{"formula": "Te6Ti2Zr", "sg": "P-31m, no. 162", "case": "two-dimensional crystal, 1 layer", "xc": "DFT-HSE06", "remark": "doubtful", "work function [eV]": 4.77}